First-principles data

wurtzite zinc(II) oxide, aluminum incorporated on the zinc sublattice adjacent to lithium incorporated on the zinc sublattice, defect charge 0, Cs point symmetry by PBEsol at r2SCAN's lattice → interatomic distance d_Al–O from the defect Al, averaged over 4 adjacent O atoms 1.801 Å, interatomic distance d_Li–O from the defect Li, averaged over 3 adjacent O atoms 1.955 Å